First-principles data

Compound & Case & Theory & Remark & Areal density of contacts from the film's Zr to the electrode's Mo [per nm²] & Shortest length of contacts from the film's Zr to the electrode's Mo [Å] & Mean length of contacts from the film's Zr to the electrode's Mo [Å] \\
\hline
zero-bias MIM junction of FE ZrO2(001) (Pca2_1) with Mo(110) on both sides & 8 cation planes thick, bcc Mo strained to fit the film, abrupt single-domain model, polarization counted from cubic fluorite, with 1/2 O removed and 1/2 N added for each outermost cation at its top interface, polarized away from the top interface, at the interface that the polarization points away from & r2SCAN+rVV10 & not checked against measurements & 26.3 & 2.86 & 3.46 \\